DFT results

Within evGW@r2SCAN, Au1 Ga1 Ti1 [F-43m, No. 216] (fixed HfAuGa cell) is found to have a calculated E_g of 0.70 eV. Ag2 Ga1 Zr1 [I4/mmm, No. 139] was studied in HSE06, where its calculated E_g equals 0.00 eV. S3 Se2 Te1 Zr3 [Cm, No. 8] (biaxially strained by +1.5% in the (001) plane) was studied in rVV10 (remark: doubtful: the gap is so narrow that the bands may be crossed or inverted), where its calculated E_g equals 0.13 eV. Within mBJ, Ga4AlN5 [I-4m2] (at 4 GPa) is found to have a calculated E_g of 3.35 eV. In experiments on Al0.2Ga0.8N (alloy, P63mc), the optical gap is 3.88 eV (film, n-type, on sapphire, from transmission cut-off near 320 nm, nominal composition, optical transmission).